## Si vacancy near the interface of nitrided SiO2 on 4H-SiC(11-20), 2.2 Å into the 4H-SiC from interface 1
HISS results
remark: one site in one model; a metastable level in HSE06; a broken-symmetry spin state; the same calculation in HSE06 missed its lab check
transition level above valence band of 4H-SiC (-1/-2): 2.76 eV